Calculated properties

With r2SCAN molecular dynamics, we obtain for the recoil ejection of Ga from the surface of pristine In₀.₅Ga₀.₅As(110) (recoil of an Ga lying 0.84 Å below the topmost atom (3 Ga-As bonds to the surface) at 50° to the outward normal, random open azimuth, 1.46 nm² supercell at 0 K) (remark: not checked against measurements) a residual outward Ek of escaped Ga (est., E_recoil = 11.49 eV) of 0.11 eV, a residual outward Ek of escaped Ga (est., E_recoil = 12.4 eV) of 0.45 eV and a residual outward Ek of escaped Ga (est., E_recoil = 13.21 eV) of 0.76 eV.